First-principles data

| formula | system | theory | remark | D(0 K) [eV] |
|---|---|---|---|---|
| the gas-phase dissociation Ni(vtms)(CO)2⁻ → Ni(CO)2⁻ + SiMe3(vinyl) | vtms: vinyltrimethylsilane | ωB97M-V//ωB97X-D3(BJ) | not checked against measurements; the double hybrid and the other functionals disagree | 1.39 |